Calculated properties

Crystal	Space group	Case	Functional	Remark	Result
hcp gold	-	-1.6% biaxial strain in the (11-20) plane	PBE	doubtful	energy relative to the unstrained cell 0.913 meV/atom
Cd5 S5 Se1 Zn1	P2, monoclinic	-3% uniaxial strain along [001]	SevenNet-l3i5 (machine-learned potential)	-	energy relative to the unstrained cell 2.250 meV/atom; uniaxial stress, positive in tension -0.893 GPa
high-temperature clinoenstatite (magnesium metasilicate)	-	-3% biaxial strain in the (001) plane	rigid-ion Morse (force field)	-	energy relative to the unstrained cell 10.70 meV/atom; mean in-plane stress, positive in tension -5.564 GPa
AgCuCl2	P3m1	+3.6% biaxial strain in the (0001) plane, other dimensions held	GFN1-xTB (tight binding)	-	energy relative to the unstrained cell 17.03 meV/atom; mean in-plane stress, positive in tension 3.008 GPa
Bi2 Se2 Te1	-	two-dimensional crystal, +2% biaxial strain in its plane	LDA	-	energy relative to the unstrained cell 5.739 meV/atom; mean in-plane stress, positive in tension 1.511 N/m
Cs4 I3 P1 Sn1	P6̄m2, hexagonal	+1.5% uniaxial strain along [0001], other dimensions held	PBE+D3	doubtful	energy relative to the unstrained cell 1.844 meV/atom
Ir3Te5Se	Cm	+1.6% biaxial strain in the (010) plane	PET-MAD-S 1.6 (machine-learned potential)	-	energy relative to the unstrained cell 6.016 meV/atom; mean in-plane stress, positive in tension 2.523 GPa
Mn3 Sn2 V3	Pm, monoclinic	+1% uniaxial strain along [010]	MACE-MPA-0 (machine-learned potential)	-	energy relative to the unstrained cell 0.694 meV/atom; uniaxial stress, positive in tension 1.476 GPa